Relaxed structures from a DFT study of these cases:
- a 2-atom Pd cluster on TiN(111), with a full layer of O in the places of the next N
- a single Pd adatom on TiN(111), with a full layer of O in the places of the next N
- a 3-atom Pd cluster on TiN(111), with a full layer of O in the places of the next N
- a 4-atom Pd cluster on TiN(111), with a full layer of O in the places of the next N
- a 5-atom Pd cluster on TiN(111), with a full layer of O in the places of the next N
- a 6-atom Pd cluster on TiN(111), with a full layer of O in the places of the next N

They can include metastable forms and reference structures, such as a clean host or a free molecule. Learned potentials proposed many of the starting structures, and made any amorphous part.

A slab (N36O24Pd3Ti48, net moment 0.8 μB), relaxed in r2SCAN+rVV10 with the first 48 atoms held:
111
Lattice="10.3475 0 0 -5.1737 8.9612 0 0 0 27.7" pbc="T T F"
O 1.725 0 2
O 6.898 0 2
O -0.862 1.494 2
O 4.311 1.494 2
O 1.725 2.987 2
O 6.898 2.987 2
O -0.862 4.481 2
O 4.311 4.481 2
O -3.449 5.974 2
O 1.725 5.974 2
O -0.862 7.468 2
O 4.311 7.468 2
Ti 3.449 0 2.95
Ti 8.623 0 2.95
Ti 0.862 1.494 2.95
Ti 6.036 1.494 2.95
Ti -1.725 2.987 2.95
Ti 3.449 2.987 2.95
Ti 0.862 4.481 2.95
Ti 6.036 4.481 2.95
Ti -1.725 5.974 2.95
Ti 3.449 5.974 2.95
Ti -4.312 7.468 2.95
Ti 0.862 7.468 2.95
N 0 0 4.17
N 5.174 0 4.17
N 2.587 1.494 4.17
N 7.761 1.494 4.17
N 0 2.987 4.17
N 5.174 2.987 4.17
N -2.587 4.481 4.17
N 2.587 4.481 4.17
N 0 5.974 4.17
N 5.174 5.974 4.17
N -2.587 7.468 4.17
N 2.587 7.468 4.17
Ti 1.725 0 5.389
Ti 6.898 0 5.389
Ti -0.862 1.494 5.389
Ti 4.311 1.494 5.389
Ti 1.725 2.987 5.389
Ti 6.898 2.987 5.389
Ti -0.862 4.481 5.389
Ti 4.311 4.481 5.389
Ti -3.449 5.974 5.389
Ti 1.725 5.974 5.389
Ti -0.862 7.468 5.389
Ti 4.311 7.468 5.389
N 3.45 0.002 6.611
N 8.623 0.003 6.609
N 0.868 1.494 6.609
N 6.035 1.494 6.614
N -1.722 2.984 6.606
N 3.45 2.987 6.614
N 0.864 4.482 6.609
N 6.033 4.476 6.61
N -1.723 5.976 6.599
N 3.446 5.975 6.606
N -4.311 7.47 6.599
N 0.859 7.473 6.609
Ti 5.174 0.012 7.838
Ti 2.596 1.5 7.838
Ti 7.763 1.498 7.825
Ti 0.003 2.985 7.807
Ti 5.17 2.981 7.839
Ti -2.578 4.482 7.795
Ti 2.59 4.485 7.825
Ti -0.005 5.98 7.813
Ti 5.17 5.983 7.795
Ti -2.592 7.459 7.818
Ti 2.584 7.469 7.807
Ti -5.166 8.96 7.813
N -3.437 5.995 9.031
N 6.893 0.008 9.07
N 4.317 1.504 9.094
N 9.48 1.493 9.052
N 1.734 2.987 9.07
N 6.908 2.977 9.055
N -0.863 4.477 9.053
N 4.298 4.484 9.055
N 1.727 5.97 9.052
N -0.863 7.456 9.051
N 4.309 7.465 9.053
N -3.459 8.955 9.051
Ti 6.072 4.543 10.186
Ti -1.74 8.935 10.24
Ti 0.823 1.486 10.277
Ti 6.02 1.475 10.344
Ti 3.441 2.964 10.344
Ti 8.611 2.993 10.3
Ti 0.867 4.462 10.29
Ti -1.71 5.98 10.308
Ti 3.46 5.968 10.3
Ti 0.875 7.43 10.277
Ti -4.313 7.483 10.308
Ti 3.431 8.956 10.289
O -0.002 2.988 11.234
O 5.246 3.113 11.23
O -2.58 4.486 11.236
O -0.004 5.959 11.231
O 5.175 5.983 11.236
O -2.603 7.44 11.233
O 2.589 7.467 11.234
O 5.163 8.951 11.231
O 2.517 1.429 11.272
O 7.797 1.493 11.257
O 2.568 4.512 11.257
O -0.021 8.868 11.272
Pd 5.609 1.139 12.974
Pd 3.355 2.44 12.974
Pd 5.605 3.734 13.171

A slab (N36O24Pd3Ti48, net moment 0.8 μB), relaxed in r2SCAN+rVV10 with the first 48 atoms held:
111
Lattice="10.3475 0 0 -5.1737 8.9612 0 0 0 27.7" pbc="T T F"
O 1.725 0 2
O 6.898 0 2
O -0.862 1.494 2
O 4.311 1.494 2
O 1.725 2.987 2
O 6.898 2.987 2
O -0.862 4.481 2
O 4.311 4.481 2
O -3.449 5.974 2
O 1.725 5.974 2
O -0.862 7.468 2
O 4.311 7.468 2
Ti 3.449 0 2.95
Ti 8.623 0 2.95
Ti 0.862 1.494 2.95
Ti 6.036 1.494 2.95
Ti -1.725 2.987 2.95
Ti 3.449 2.987 2.95
Ti 0.862 4.481 2.95
Ti 6.036 4.481 2.95
Ti -1.725 5.974 2.95
Ti 3.449 5.974 2.95
Ti -4.312 7.468 2.95
Ti 0.862 7.468 2.95
N 0 0 4.17
N 5.174 0 4.17
N 2.587 1.494 4.17
N 7.761 1.494 4.17
N 0 2.987 4.17
N 5.174 2.987 4.17
N -2.587 4.481 4.17
N 2.587 4.481 4.17
N 0 5.974 4.17
N 5.174 5.974 4.17
N -2.587 7.468 4.17
N 2.587 7.468 4.17
Ti 1.725 0 5.389
Ti 6.898 0 5.389
Ti -0.862 1.494 5.389
Ti 4.311 1.494 5.389
Ti 1.725 2.987 5.389
Ti 6.898 2.987 5.389
Ti -0.862 4.481 5.389
Ti 4.311 4.481 5.389
Ti -3.449 5.974 5.389
Ti 1.725 5.974 5.389
Ti -0.862 7.468 5.389
Ti 4.311 7.468 5.389
N 8.624 0.002 6.609
N 0.859 1.494 6.605
N 6.038 1.496 6.599
N -1.728 2.992 6.609
N 3.45 2.99 6.599
N 0.863 4.483 6.609
N 6.037 4.483 6.611
N -1.725 5.975 6.614
N 3.455 5.974 6.609
N -4.31 7.468 6.614
N 0.865 7.465 6.605
N -1.727 8.957 6.609
Ti 0.004 0.005 7.826
Ti 5.185 0.002 7.793
Ti 2.583 1.504 7.793
Ti 7.755 1.5 7.815
Ti -0.004 2.987 7.807
Ti 5.168 2.978 7.819
Ti -2.586 4.493 7.839
Ti 2.595 4.479 7.815
Ti 0.002 5.98 7.826
Ti 5.184 5.981 7.839
Ti -2.591 7.461 7.839
Ti 2.589 7.465 7.807
N 4.324 1.515 9.031
N 1.711 0.004 9.054
N -0.86 1.49 9.052
N 1.722 2.985 9.053
N 6.898 2.975 9.052
N -0.868 4.489 9.07
N 4.301 4.474 9.052
N -3.443 5.986 9.096
N 1.72 5.974 9.052
N -0.853 7.458 9.054
N 4.321 7.467 9.07
N 1.724 8.958 9.053
Ti 3.486 0.064 10.181
Ti 6.02 4.453 10.235
Ti 0.875 1.487 10.298
Ti 6.053 1.5 10.312
Ti 8.638 2.948 10.278
Ti 3.447 3.005 10.312
Ti 0.843 4.476 10.287
Ti -1.743 5.953 10.35
Ti 3.408 5.968 10.278
Ti 6.027 7.441 10.349
Ti 0.85 7.475 10.299
Ti 3.455 8.942 10.287
O 5.181 0.006 11.235
O 2.589 1.503 11.235
O 7.756 1.479 11.233
O 0.002 2.986 11.234
O 5.156 2.957 11.234
O 2.576 4.47 11.232
O 2.585 7.469 11.234
O -2.514 7.595 11.228
O -0.017 0.031 11.257
O 7.74 4.386 11.272
O 5.102 5.91 11.272
O 0.036 5.975 11.257
Pd -2.145 5.623 12.97
Pd 5.942 6.928 12.97
Pd -2.153 8.22 13.169

A slab (N36O24Pd3Ti48, net moment 0.8 μB), relaxed in r2SCAN+rVV10 with the first 48 atoms held:
111
Lattice="10.3475 0 0 -5.1737 8.9612 0 0 0 27.7" pbc="T T F"
O 1.725 0 2
O 6.898 0 2
O -0.862 1.494 2
O 4.311 1.494 2
O 1.725 2.987 2
O 6.898 2.987 2
O -0.862 4.481 2
O 4.311 4.481 2
O -3.449 5.974 2
O 1.725 5.974 2
O -0.862 7.468 2
O 4.311 7.468 2
Ti 3.449 0 2.95
Ti 8.623 0 2.95
Ti 0.862 1.494 2.95
Ti 6.036 1.494 2.95
Ti -1.725 2.987 2.95
Ti 3.449 2.987 2.95
Ti 0.862 4.481 2.95
Ti 6.036 4.481 2.95
Ti -1.725 5.974 2.95
Ti 3.449 5.974 2.95
Ti -4.312 7.468 2.95
Ti 0.862 7.468 2.95
N 0 0 4.17
N 5.174 0 4.17
N 2.587 1.494 4.17
N 7.761 1.494 4.17
N 0 2.987 4.17
N 5.174 2.987 4.17
N -2.587 4.481 4.17
N 2.587 4.481 4.17
N 0 5.974 4.17
N 5.174 5.974 4.17
N -2.587 7.468 4.17
N 2.587 7.468 4.17
Ti 1.725 0 5.389
Ti 6.898 0 5.389
Ti -0.862 1.494 5.389
Ti 4.311 1.494 5.389
Ti 1.725 2.987 5.389
Ti 6.898 2.987 5.389
Ti -0.862 4.481 5.389
Ti 4.311 4.481 5.389
Ti -3.449 5.974 5.389
Ti 1.725 5.974 5.389
Ti -0.862 7.468 5.389
Ti 4.311 7.468 5.389
N 0.864 1.492 6.599
N 6.032 1.493 6.606
N -1.727 2.992 6.61
N 3.451 2.986 6.609
N 0.865 4.484 6.605
N 6.037 4.481 6.614
N -1.725 5.973 6.614
N 3.455 5.975 6.609
N -4.31 7.465 6.611
N 0.863 7.466 6.609
N -1.728 8.956 6.609
N 3.45 8.959 6.599
Ti -0.005 0.009 7.817
Ti 5.17 0 7.807
Ti 2.581 1.488 7.814
Ti 7.757 1.484 7.793
Ti 0.01 2.986 7.793
Ti 5.177 2.983 7.826
Ti -2.591 4.488 7.84
Ti 2.589 4.484 7.807
Ti 0.002 5.97 7.826
Ti 5.183 5.968 7.838
Ti -2.586 7.456 7.838
Ti 2.594 7.47 7.814
N -0.85 1.472 9.03
N 1.724 0.012 9.051
N 6.896 0.003 9.053
N 4.314 1.498 9.052
N 1.724 2.991 9.053
N 6.884 2.984 9.055
N -0.853 4.492 9.055
N 4.321 4.481 9.071
N -3.443 5.964 9.095
N 1.72 5.975 9.052
N -0.868 7.46 9.071
N 4.301 7.474 9.051
Ti -1.688 2.924 10.182
Ti -4.327 7.495 10.237
Ti 3.464 0.038 10.278
Ti 0.878 1.488 10.31
Ti 6.048 1.501 10.299
Ti 3.455 3.006 10.288
Ti 0.85 4.474 10.299
Ti 6.027 4.506 10.347
Ti -1.742 5.994 10.347
Ti 3.41 5.981 10.278
Ti 0.843 7.472 10.288
Ti 3.446 8.945 10.31
O -0.017 0.03 11.232
O 5.176 0.002 11.234
O 2.583 1.509 11.231
O 7.762 1.485 11.235
O 0.007 2.981 11.235
O -2.513 4.354 11.228
O 2.584 4.48 11.234
O 2.576 7.479 11.231
O 5.155 2.955 11.257
O 0.037 5.974 11.256
O 5.101 6.042 11.271
O -2.609 7.564 11.271
Pd 5.941 5.026 12.967
Pd -2.149 6.329 12.967
Pd -2.156 3.733 13.165

A slab (N36O24Pd3Ti48, net moment 0.8 μB), relaxed in r2SCAN+rVV10 with the first 48 atoms held:
111
Lattice="10.3475 0 0 -5.1737 8.9612 0 0 0 27.7" pbc="T T F"
O 1.725 0 2
O 6.898 0 2
O -0.862 1.494 2
O 4.311 1.494 2
O 1.725 2.987 2
O 6.898 2.987 2
O -0.862 4.481 2
O 4.311 4.481 2
O -3.449 5.974 2
O 1.725 5.974 2
O -0.862 7.468 2
O 4.311 7.468 2
Ti 3.449 0 2.95
Ti 8.623 0 2.95
Ti 0.862 1.494 2.95
Ti 6.036 1.494 2.95
Ti -1.725 2.987 2.95
Ti 3.449 2.987 2.95
Ti 0.862 4.481 2.95
Ti 6.036 4.481 2.95
Ti -1.725 5.974 2.95
Ti 3.449 5.974 2.95
Ti -4.312 7.468 2.95
Ti 0.862 7.468 2.95
N 0 0 4.17
N 5.174 0 4.17
N 2.587 1.494 4.17
N 7.761 1.494 4.17
N 0 2.987 4.17
N 5.174 2.987 4.17
N -2.587 4.481 4.17
N 2.587 4.481 4.17
N 0 5.974 4.17
N 5.174 5.974 4.17
N -2.587 7.468 4.17
N 2.587 7.468 4.17
Ti 1.725 0 5.389
Ti 6.898 0 5.389
Ti -0.862 1.494 5.389
Ti 4.311 1.494 5.389
Ti 1.725 2.987 5.389
Ti 6.898 2.987 5.389
Ti -0.862 4.481 5.389
Ti 4.311 4.481 5.389
Ti -3.449 5.974 5.389
Ti 1.725 5.974 5.389
Ti -0.862 7.468 5.389
Ti 4.311 7.468 5.389
N 3.449 -0.001 6.609
N 8.623 0.001 6.608
N 0.866 1.494 6.61
N 6.035 1.494 6.607
N -1.724 2.986 6.608
N 3.449 2.988 6.609
N 0.864 4.481 6.608
N 6.035 4.478 6.607
N -1.726 5.972 6.607
N 3.448 5.976 6.607
N -4.31 7.467 6.608
N 0.861 7.47 6.607
Ti 5.173 0.004 7.82
Ti 2.593 1.493 7.824
Ti 7.755 1.493 7.818
Ti 0.001 2.988 7.809
Ti 5.173 2.983 7.82
Ti 2.588 4.483 7.819
Ti 7.758 4.477 7.817
Ti -0.001 5.976 7.81
Ti 5.173 5.971 7.81
Ti -2.585 7.465 7.819
Ti 2.585 7.471 7.817
Ti -5.173 8.959 7.809
N 1.718 0 9.058
N -0.863 1.494 9.059
N 4.308 1.494 9.063
N 1.718 2.987 9.058
N 6.905 2.989 9.056
N -0.862 4.481 9.058
N 4.309 4.484 9.056
N -3.447 5.981 9.053
N 1.727 5.967 9.053
N -0.865 7.465 9.056
N 4.312 7.468 9.058
N 1.732 8.959 9.056
Ti 6.045 1.494 10.25
Ti 8.613 0.001 10.31
Ti 0.862 1.495 10.311
Ti 3.439 2.989 10.285
Ti 8.613 2.989 10.309
Ti 0.864 4.481 10.299
Ti 6.048 4.504 10.262
Ti -1.719 5.976 10.303
Ti 3.455 5.975 10.304
Ti 0.874 7.446 10.261
Ti -4.309 7.469 10.299
Ti -1.735 8.96 10.285
O 10.345 0.001 11.226
O 2.573 1.494 11.223
O 7.77 1.494 11.231
O -0.002 2.986 11.227
O -2.583 4.48 11.229
O 2.587 4.492 11.234
O -0.004 5.975 11.234
O 5.169 5.973 11.234
O -2.587 7.457 11.234
O 2.591 7.468 11.229
O 5.178 3.015 11.269
O 0.004 8.934 11.269
Pd 4.817 0.269 13.281
Pd 4.817 2.718 13.281
Pd 4.315 1.493 15.393

A slab (N36O24Pd3Ti48, net moment 1.7 μB), relaxed in RPBE with the first 48 atoms held:
111
Lattice="10.3475 0 0 -5.1737 8.9612 0 0 0 27.7" pbc="T T F"
O 1.725 0 2
O 6.898 0 2
O -0.862 1.494 2
O 4.311 1.494 2
O 1.725 2.987 2
O 6.898 2.987 2
O -0.862 4.481 2
O 4.311 4.481 2
O -3.449 5.974 2
O 1.725 5.974 2
O -0.862 7.468 2
O 4.311 7.468 2
Ti 3.449 0 2.95
Ti 8.623 0 2.95
Ti 0.862 1.494 2.95
Ti 6.036 1.494 2.95
Ti -1.725 2.987 2.95
Ti 3.449 2.987 2.95
Ti 0.862 4.481 2.95
Ti 6.036 4.481 2.95
Ti -1.725 5.974 2.95
Ti 3.449 5.974 2.95
Ti -4.312 7.468 2.95
Ti 0.862 7.468 2.95
N 0 0 4.17
N 5.174 0 4.17
N 2.587 1.494 4.17
N 7.761 1.494 4.17
N 0 2.987 4.17
N 5.174 2.987 4.17
N -2.587 4.481 4.17
N 2.587 4.481 4.17
N 0 5.974 4.17
N 5.174 5.974 4.17
N -2.587 7.468 4.17
N 2.587 7.468 4.17
Ti 1.725 0 5.389
Ti 6.898 0 5.389
Ti -0.862 1.494 5.389
Ti 4.311 1.494 5.389
Ti 1.725 2.987 5.389
Ti 6.898 2.987 5.389
Ti -0.862 4.481 5.389
Ti 4.311 4.481 5.389
Ti -3.449 5.974 5.389
Ti 1.725 5.974 5.389
Ti -0.862 7.468 5.389
Ti 4.311 7.468 5.389
N 3.449 0 6.641
N 8.624 0.002 6.642
N 0.865 1.494 6.641
N 6.036 1.494 6.64
N -1.724 2.986 6.641
N 3.45 2.987 6.64
N 0.863 4.482 6.642
N 6.035 4.478 6.642
N -1.726 5.974 6.641
N 3.448 5.974 6.641
N -4.311 7.466 6.641
N 0.861 7.47 6.641
Ti 0.004 0 7.871
Ti 5.172 0.005 7.878
Ti 2.592 1.494 7.878
Ti 7.752 1.495 7.878
Ti 0.002 2.986 7.872
Ti 5.171 2.982 7.876
Ti 2.592 4.474 7.878
Ti 7.76 4.478 7.873
Ti -0.002 5.977 7.871
Ti 5.172 5.973 7.873
Ti -2.584 7.472 7.876
Ti 2.585 7.469 7.872
N -0.863 1.495 9.13
N 4.312 1.495 9.135
N 1.72 2.99 9.131
N 6.905 2.99 9.131
N -0.863 4.481 9.135
N 4.311 4.488 9.131
N -3.448 5.976 9.131
N 1.726 5.974 9.13
N -0.863 7.46 9.13
N 4.312 7.467 9.135
N -3.455 8.957 9.13
N 1.729 8.959 9.131
Ti 6.043 1.495 10.346
Ti 3.447 2.994 10.347
Ti -1.728 8.956 10.34
Ti 8.626 0.003 10.391
Ti 0.867 1.495 10.376
Ti -1.721 2.985 10.402
Ti 0.863 4.484 10.391
Ti 6.033 4.476 10.37
Ti -1.727 5.972 10.402
Ti 3.446 5.976 10.402
Ti 0.861 7.473 10.376
Ti 6.035 7.465 10.402
O 2.579 1.493 11.425
O 7.772 1.494 11.359
O 0.002 2.991 11.362
O 5.177 2.992 11.431
O -2.583 4.479 11.363
O 2.582 4.491 11.359
O -0.005 5.975 11.361
O 5.17 5.977 11.363
O -2.593 7.457 11.358
O 2.588 7.471 11.362
O -5.171 8.957 11.361
O 0.003 8.954 11.425
Pd 5.071 0.156 13.605
Pd 2.774 1.481 13.605
Pd 5.085 2.831 13.607

A slab (N36O24Pd3Ti48, net moment 0.3 μB), relaxed in PBEsol with the first 48 atoms held:
111
Lattice="10.3475 0 0 -5.1737 8.9612 0 0 0 27.7" pbc="T T F"
O 1.725 0 2
O 6.898 0 2
O -0.862 1.494 2
O 4.311 1.494 2
O 1.725 2.987 2
O 6.898 2.987 2
O -0.862 4.481 2
O 4.311 4.481 2
O -3.449 5.974 2
O 1.725 5.974 2
O -0.862 7.468 2
O 4.311 7.468 2
Ti 3.449 0 2.95
Ti 8.623 0 2.95
Ti 0.862 1.494 2.95
Ti 6.036 1.494 2.95
Ti -1.725 2.987 2.95
Ti 3.449 2.987 2.95
Ti 0.862 4.481 2.95
Ti 6.036 4.481 2.95
Ti -1.725 5.974 2.95
Ti 3.449 5.974 2.95
Ti -4.312 7.468 2.95
Ti 0.862 7.468 2.95
N 0 0 4.17
N 5.174 0 4.17
N 2.587 1.494 4.17
N 7.761 1.494 4.17
N 0 2.987 4.17
N 5.174 2.987 4.17
N -2.587 4.481 4.17
N 2.587 4.481 4.17
N 0 5.974 4.17
N 5.174 5.974 4.17
N -2.587 7.468 4.17
N 2.587 7.468 4.17
Ti 1.725 0 5.389
Ti 6.898 0 5.389
Ti -0.862 1.494 5.389
Ti 4.311 1.494 5.389
Ti 1.725 2.987 5.389
Ti 6.898 2.987 5.389
Ti -0.862 4.481 5.389
Ti 4.311 4.481 5.389
Ti -3.449 5.974 5.389
Ti 1.725 5.974 5.389
Ti -0.862 7.468 5.389
Ti 4.311 7.468 5.389
N 3.451 0.004 6.596
N 8.622 0.003 6.594
N 0.869 1.494 6.595
N 6.033 1.495 6.602
N -1.724 2.984 6.591
N 3.452 2.986 6.602
N 0.865 4.481 6.594
N 6.032 4.474 6.596
N -1.722 5.976 6.584
N 3.446 5.973 6.592
N -4.311 7.471 6.584
N 0.859 7.474 6.595
Ti 5.174 0.011 7.816
Ti 2.596 1.499 7.816
Ti 7.76 1.497 7.8
Ti 0.001 2.986 7.781
Ti 5.171 2.982 7.823
Ti -2.578 4.484 7.77
Ti 2.591 4.481 7.8
Ti -0.003 5.978 7.788
Ti 5.172 5.984 7.77
Ti -2.591 7.46 7.79
Ti 2.585 7.468 7.781
Ti -5.169 8.96 7.788
N 6.891 0.01 9.039
N 9.479 1.493 9.013
N 1.737 2.986 9.039
N 6.905 2.975 9.025
N -0.862 4.477 9.014
N 4.298 4.481 9.025
N -3.436 5.998 8.992
N 1.727 5.969 9.013
N -0.862 7.456 9.013
N 4.308 7.466 9.014
N -3.459 8.955 9.013
N 4.318 1.506 9.071
Ti 6.079 4.554 10.149
Ti 0.82 1.487 10.235
Ti 8.609 2.993 10.248
Ti 0.865 4.462 10.243
Ti 3.461 5.965 10.248
Ti 0.877 7.427 10.235
Ti -1.744 8.927 10.196
Ti 3.432 8.955 10.243
Ti 6.018 1.467 10.327
Ti 3.435 2.959 10.326
Ti -1.709 5.981 10.253
Ti -4.313 7.485 10.253
O 2.499 1.41 11.231
O 7.808 1.491 11.212
O -0.005 2.99 11.185
O 5.255 3.127 11.188
O -2.575 4.488 11.188
O 2.561 4.521 11.212
O -0.004 5.957 11.184
O 5.174 5.989 11.188
O -2.605 7.437 11.185
O 2.591 7.465 11.185
O -0.028 8.844 11.231
O 5.161 8.949 11.184
Pd 5.619 1.119 12.873
Pd 3.331 2.441 12.873
Pd 5.585 3.701 13.101

A slab (N36O24Pd3Ti48, net moment 0.6 μB), relaxed in RPBE with the first 48 atoms held:
111
Lattice="10.3475 0 0 -5.1737 8.9612 0 0 0 27.7" pbc="T T F"
O 1.725 0 2
O 6.898 0 2
O -0.862 1.494 2
O 4.311 1.494 2
O 1.725 2.987 2
O 6.898 2.987 2
O -0.862 4.481 2
O 4.311 4.481 2
O -3.449 5.974 2
O 1.725 5.974 2
O -0.862 7.468 2
O 4.311 7.468 2
Ti 3.449 0 2.95
Ti 8.623 0 2.95
Ti 0.862 1.494 2.95
Ti 6.036 1.494 2.95
Ti -1.725 2.987 2.95
Ti 3.449 2.987 2.95
Ti 0.862 4.481 2.95
Ti 6.036 4.481 2.95
Ti -1.725 5.974 2.95
Ti 3.449 5.974 2.95
Ti -4.312 7.468 2.95
Ti 0.862 7.468 2.95
N 0 0 4.17
N 5.174 0 4.17
N 2.587 1.494 4.17
N 7.761 1.494 4.17
N 0 2.987 4.17
N 5.174 2.987 4.17
N -2.587 4.481 4.17
N 2.587 4.481 4.17
N 0 5.974 4.17
N 5.174 5.974 4.17
N -2.587 7.468 4.17
N 2.587 7.468 4.17
Ti 1.725 0 5.389
Ti 6.898 0 5.389
Ti -0.862 1.494 5.389
Ti 4.311 1.494 5.389
Ti 1.725 2.987 5.389
Ti 6.898 2.987 5.389
Ti -0.862 4.481 5.389
Ti 4.311 4.481 5.389
Ti -3.449 5.974 5.389
Ti 1.725 5.974 5.389
Ti -0.862 7.468 5.389
Ti 4.311 7.468 5.389
N 3.45 0 6.641
N 8.622 0.002 6.641
N 0.866 1.494 6.641
N 6.034 1.494 6.64
N 3.45 2.987 6.641
N 8.622 2.986 6.641
N 0.864 4.482 6.641
N 6.035 4.478 6.64
N -1.726 5.973 6.639
N 3.448 5.976 6.639
N -4.31 7.467 6.64
N 0.861 7.47 6.64
Ti 5.173 0.004 7.875
Ti 2.594 1.494 7.878
Ti 7.754 1.493 7.875
Ti 0 2.988 7.863
Ti 5.173 2.983 7.875
Ti 2.589 4.481 7.873
Ti 7.758 4.478 7.872
Ti -0.001 5.978 7.866
Ti 5.173 5.971 7.866
Ti -2.584 7.467 7.874
Ti 2.584 7.47 7.872
Ti -5.174 8.96 7.863
N 1.719 0.001 9.131
N 6.904 -0.001 9.132
N -0.861 1.494 9.132
N 4.308 1.494 9.136
N 1.719 2.987 9.131
N 6.904 2.988 9.132
N -0.862 4.48 9.131
N 4.308 4.484 9.129
N -3.448 5.979 9.127
N 1.726 5.97 9.128
N -0.865 7.464 9.13
N 4.312 7.469 9.131
Ti 6.037 1.494 10.347
Ti 8.614 0.001 10.401
Ti 0.867 1.494 10.404
Ti 3.446 2.989 10.376
Ti 8.614 2.988 10.401
Ti 0.864 4.483 10.39
Ti 6.04 4.494 10.358
Ti -1.721 5.974 10.395
Ti 3.452 5.976 10.396
Ti -4.31 7.467 10.39
Ti 0.867 7.455 10.357
Ti -1.728 8.96 10.376
O 2.582 1.494 11.35
O -0.001 0.001 11.351
O 7.776 1.494 11.351
O -0.001 2.986 11.351
O 5.168 3.01 11.427
O -2.583 4.479 11.355
O 2.584 4.491 11.352
O -0.004 5.972 11.357
O 5.169 5.976 11.357
O -2.59 7.457 11.353
O 2.59 7.47 11.355
O -0.006 8.939 11.427
Pd 5.183 0.244 13.556
Pd 5.18 2.744 13.556
Pd 5.041 1.494 15.773

A slab (N36O24Pd3Ti48, net moment 0.4 μB), relaxed in PBEsol with the first 48 atoms held:
111
Lattice="10.3475 0 0 -5.1737 8.9612 0 0 0 27.7" pbc="T T F"
O 1.725 0 2
O 6.898 0 2
O -0.862 1.494 2
O 4.311 1.494 2
O 1.725 2.987 2
O 6.898 2.987 2
O -0.862 4.481 2
O 4.311 4.481 2
O -3.449 5.974 2
O 1.725 5.974 2
O -0.862 7.468 2
O 4.311 7.468 2
Ti 3.449 0 2.95
Ti 8.623 0 2.95
Ti 0.862 1.494 2.95
Ti 6.036 1.494 2.95
Ti -1.725 2.987 2.95
Ti 3.449 2.987 2.95
Ti 0.862 4.481 2.95
Ti 6.036 4.481 2.95
Ti -1.725 5.974 2.95
Ti 3.449 5.974 2.95
Ti -4.312 7.468 2.95
Ti 0.862 7.468 2.95
N 0 0 4.17
N 5.174 0 4.17
N 2.587 1.494 4.17
N 7.761 1.494 4.17
N 0 2.987 4.17
N 5.174 2.987 4.17
N -2.587 4.481 4.17
N 2.587 4.481 4.17
N 0 5.974 4.17
N 5.174 5.974 4.17
N -2.587 7.468 4.17
N 2.587 7.468 4.17
Ti 1.725 0 5.389
Ti 6.898 0 5.389
Ti -0.862 1.494 5.389
Ti 4.311 1.494 5.389
Ti 1.725 2.987 5.389
Ti 6.898 2.987 5.389
Ti -0.862 4.481 5.389
Ti 4.311 4.481 5.389
Ti -3.449 5.974 5.389
Ti 1.725 5.974 5.389
Ti -0.862 7.468 5.389
Ti 4.311 7.468 5.389
N 3.45 0 6.595
N 8.622 0.002 6.593
N 0.867 1.494 6.595
N 6.034 1.494 6.593
N 3.45 2.987 6.595
N 8.622 2.986 6.593
N 0.864 4.482 6.594
N 6.035 4.478 6.593
N -1.726 5.973 6.592
N 3.448 5.976 6.592
N -4.31 7.467 6.594
N 0.861 7.471 6.593
Ti 5.173 0.004 7.799
Ti 2.595 1.493 7.802
Ti 7.755 1.493 7.795
Ti 0.001 2.988 7.784
Ti 5.173 2.983 7.799
Ti 2.589 4.482 7.795
Ti 7.758 4.477 7.793
Ti -0.001 5.977 7.787
Ti 5.173 5.971 7.786
Ti -2.585 7.465 7.795
Ti 2.585 7.471 7.793
Ti -5.173 8.96 7.784
N 1.72 -0.001 9.023
N 6.904 0 9.023
N -0.862 1.494 9.022
N 4.308 1.494 9.034
N 1.72 2.988 9.023
N 6.904 2.987 9.023
N -0.861 4.48 9.021
N 4.308 4.482 9.022
N -3.447 5.98 9.017
N 1.727 5.968 9.017
N -0.866 7.466 9.022
N 4.312 7.468 9.021
Ti 6.045 1.494 10.215
Ti 3.438 2.99 10.249
Ti 6.048 4.504 10.22
Ti 0.874 7.446 10.219
Ti -1.735 8.959 10.248
Ti 8.614 0 10.262
Ti 0.861 1.494 10.264
Ti 8.614 2.989 10.262
Ti 0.864 4.481 10.252
Ti -1.719 5.976 10.255
Ti 3.455 5.975 10.256
Ti -4.31 7.469 10.252
O 10.345 0 11.18
O 2.567 1.494 11.179
O 7.776 1.494 11.185
O -0.002 2.987 11.18
O 5.18 3.022 11.235
O -2.581 4.481 11.184
O 2.584 4.496 11.19
O -0.005 5.972 11.187
O 5.169 5.976 11.187
O -2.59 7.452 11.189
O 2.593 7.467 11.184
O 0.007 8.927 11.235
Pd 4.795 0.275 13.215
Pd 4.794 2.714 13.215
Pd 4.353 1.494 15.312
